defect-free O site near the all-amorphous interface of Al₂O₃ on In₃GaZn₂O₈, 4.2 Å into the amorphous In3GaZn2O8 from interface 2, total charge +1, reaction: O-H → H on another O, sought towards the channel's middle / r²SCAN (remark: one path at one site in one model; the products have a lower arrangement; only H's modes are counted; not checked against measurements) / ΔE_ZPE‡ (forward, H) -0.133 eV / ZPE correction to the forward barrier (D) -0.094 eV / zero-point shift of the backward barrier, protium -0.138 eV / ZPE correction to the reverse activation energy (D) -0.097 eV / reaction-energy shift from zero-point motion for ¹H 0.005 eV / zero-point vibrational energy (ZPVE) correction to the energy of reaction, deuterium case 0.004 eV
an O vacancy near the interface of nitrided SiO2 on the polar faces of 4H-SiC, 0.4 Å into the amorphous SiO2 from interface 1, the Si face, (0001), of 4H-SiC against nitrided SiO2, total charge 0, reaction: Si-Si + H2O → Si-OH + H-Si / r²SCAN (remark: one path at one site in one model; may include a change elsewhere in the stack; an end point may not be fully relaxed; only H's modes are counted, with one too many at the saddle; not checked against measurements) / ΔE_ZPE‡ (forward, H) -0.108 eV / ZPE correction to the forward barrier (D) -0.076 eV / zero-point shift of the backward barrier, protium -0.028 eV / ZPE correction to the reverse activation energy (D) -0.020 eV / reaction-energy shift from zero-point motion for ¹H -0.080 eV / zero-point vibrational energy (ZPVE) correction to the energy of reaction, deuterium case -0.056 eV